DFT results

indium copper oxide InCu3O2 [R-3m, rhombohedral]
functional: DFT-PBEsol
lowest optical phonon at the zone centre (negative if imaginary): 73.91 cm⁻¹

lead tin titanium oxide Pb2SnTi3O9 [P4/mmm, tetragonal], at 8 GPa
functional: PBE0
theoretical band gap: 2.99 eV

ordered Mg0.25Zn0.25Cd0.5F2 [Immm, orthorhombic]
functional: PET-OMat-S (machine-learned potential)
volume: 13.9 Å³ per atom

Mn21In2B6 [Fm-3m]
functional: DFT-PBE
volume: 10.6 Å³ per atom